Calculated properties

r2SCAN predicts that tin-119 Mössbauer spectra of orthorhombic SnAlY in Cmcm, No. 63 has an isomer shift against CaSnO3 or SnO2 (Sn) of 1.86 mm/s, a quadrupole splitting (Sn) of -0.89 mm/s, a field gradient Vzz (Sn) of 10.7 ×10²¹ V/m² and a field gradient's asymmetry (Sn) of 0.06. r²SCAN+rVV10 predicts that tin-119 Mössbauer spectra of monoclinic SnAl₂OBr₆ in P2₁/c, No. 14 has an isomer shift against CaSnO3 or SnO2 (Sn) of 3.95 mm/s, a quadrupole splitting (Sn) of 0.88 mm/s, a field gradient Vzz (Sn) of -10.1 ×10²¹ V/m² and a field gradient's asymmetry (Sn) of 0.55. r2SCAN gives tin-119 Mössbauer spectra of tetragonal SnNb₂Ta in P4/mmm, No. 123 an isomer shift against CaSnO3 or SnO2 (Sn) of 1.50 mm/s, a quadrupole splitting (Sn) of 0.23 mm/s, a field gradient Vzz (Sn) of -2.80 ×10²¹ V/m² and a field gradient's asymmetry (Sn) of 0.00. r2SCAN gives the 119Sn Mössbauer spectrum of Cu2MnSnTe2S2 in C2 an isomer shift against CaSnO3 or SnO2 (Sn) of 1.95 mm/s, a quadrupole splitting (Sn) of 0.40 mm/s, a field gradient Vzz (Sn) of -4.58 ×10²¹ V/m² and a field gradient's asymmetry (Sn) of 0.52. r2SCAN gives the 119Sn Mössbauer spectrum of Ca2Zn5Sn in Cmcm an isomer shift against CaSnO3 or SnO2 (Sn) of 1.91 mm/s, a quadrupole splitting (Sn) of 0.62 mm/s, a field gradient Vzz (Sn) of -7.46 ×10²¹ V/m² and a field gradient's asymmetry (Sn) of 0.05. r²SCAN+rVV10 gives tin-119 Mössbauer spectra of monoclinic Sn₂BaTl₂S₄ in C2/m, No. 12 an isomer shift against CaSnO3 or SnO2 (Sn) of 2.55 mm/s, a quadrupole splitting (Sn) of 1.03 mm/s, a field gradient Vzz (Sn) of -12.3 ×10²¹ V/m² and a field gradient's asymmetry (Sn) of 0.24. r2SCAN predicts that tin-119 Mössbauer spectra of orthorhombic SnEu in Cmcm, No. 63 has an isomer shift against CaSnO3 or SnO2 (Sn) of 1.97 mm/s, a quadrupole splitting (Sn) of 1.50 mm/s, a field gradient Vzz (Sn) of -17.3 ×10²¹ V/m² and a field gradient's asymmetry (Sn) of 0.51. r2SCAN gives the 119Sn Mössbauer spectrum of Rh2Pt8Sn in C2/m an isomer shift against CaSnO3 or SnO2 (Sn) of 1.10 mm/s, a quadrupole splitting (Sn) of -0.12 mm/s, a field gradient Vzz (Sn) of 1.35 ×10²¹ V/m² and a field gradient's asymmetry (Sn) of 0.72. r2SCAN predicts that tin-119 Mössbauer spectra of hexagonal Sn₂AlSc₆ in P6̄2m, No. 189 has an isomer shift against CaSnO3 or SnO2 (Sn) of 1.76 mm/s, a quadrupole splitting (Sn) of -0.60 mm/s, a field gradient Vzz (Sn) of 7.23 ×10²¹ V/m² and a field gradient's asymmetry (Sn) of 0.00. r²SCAN+rVV10 predicts that tin-119 Mössbauer spectra of monoclinic BiSnP in C2/m, No. 12 has an isomer shift against CaSnO3 or SnO2 (Sn) of 2.70 mm/s, a quadrupole splitting (Sn) of 0.56 mm/s, a field gradient Vzz (Sn) of -6.61 ×10²¹ V/m² and a field gradient's asymmetry (Sn) of 0.38. r2SCAN gives the 119Sn Mössbauer spectrum of Sc4SnSe3 in I4/mmm an isomer shift against CaSnO3 or SnO2 (Sn) of 1.91 mm/s, a quadrupole splitting (Sn) of 0.08 mm/s, a field gradient Vzz (Sn) of -0.91 ×10²¹ V/m² and a field gradient's asymmetry (Sn) of 0.00. r²SCAN+rVV10 predicts that the 119Sn Mössbauer spectrum of SnHBr3 in P21/c has an isomer shift against CaSnO3 or SnO2 (Sn) of 3.95 mm/s, a quadrupole splitting (Sn) of 0.70 mm/s, a field gradient Vzz (Sn) of -8.25 ×10²¹ V/m² and a field gradient's asymmetry (Sn) of 0.40. r2SCAN predicts that tin-119 Mössbauer spectra of orthorhombic SnMn₂PbO₈ in Cmmm, No. 65 has an isomer shift against CaSnO3 or SnO2 (Sn) of 0.10 mm/s, a quadrupole splitting (Sn) of -0.57 mm/s, a field gradient Vzz (Sn) of 6.86 ×10²¹ V/m² and a field gradient's asymmetry (Sn) of 0.13. r2SCAN predicts that tin-119 Mössbauer spectra of hexagonal Ti₄SnC₂Bi in P6̄m2, No. 187 has an isomer shift against CaSnO3 or SnO2 (Sn) of 2.08 mm/s, a quadrupole splitting (Sn) of 2.53 mm/s, a field gradient Vzz (Sn) of -30.5 ×10²¹ V/m² and a field gradient's asymmetry (Sn) of 0.00. r2SCAN predicts that tin-119 Mössbauer spectra of orthorhombic Sn₂CaBaO₆ in Pmc2₁, No. 26 has an isomer shift against CaSnO3 or SnO2 (Sn) of 0.08 mm/s, a quadrupole splitting (Sn) of -0.10 mm/s, a field gradient Vzz (Sn) of 1.16 ×10²¹ V/m² and a field gradient's asymmetry (Sn) of 0.32. r2SCAN gives tin-119 Mössbauer spectra of triclinic SnPdAg₂F₈ in P1̄, No. 2 an isomer shift against CaSnO3 or SnO2 (Sn) of -0.17 mm/s, a quadrupole splitting (Sn) of -1.10 mm/s, a field gradient Vzz (Sn) of 13.0 ×10²¹ V/m² and a field gradient's asymmetry (Sn) of 0.38.